r²SCAN predicts that Cd₂GeSiP₄ (I-4, #82) has a hole eff. mass (directional harmonic avg.) of 0.270 m_0, a Hill-averaged shear modulus G_H of 41.06 GPa, an E_Hill of 104.9 GPa, a C11 of 120.5 GPa, a C12 of 56.33 GPa and a C13 of 62.65 GPa. r2SCAN+D3(BJ) gives La₃NOS₂ (C2/m, #12) (remark: doubtful) a hole eff. mass (directional harmonic avg.) of 2.822 m_0.